| crystal | case | method | remark | lg(k$_{fwd}$/s⁻¹) at 200 °C | lg(k$_{fwd}$/s⁻¹) at 300 °C | lg(k$_{fwd}$/s⁻¹) at 400 °C | log10(k$_{rev}$/s⁻¹) at 300 °C, per site at unit coverages |
|---|---|---|---|---|---|---|---|
| reaction Ru(cyclo[CH2CHCHCHCHCH])(cymene)* → Ru(cymene)* + cyclo[CH2CHCHCHCHCH]* on Ru(10-11) | cymene: p-cymene | harmonic transition-state theory on RPBE//rev-vdW-DF2 | the barrier may be too low, as DFT didn't follow the whole path; the barrier may be far too high, as the path may not begin at the reactant's lowest pose | 7.8 | 8.8 | 9.5 | -4.5 |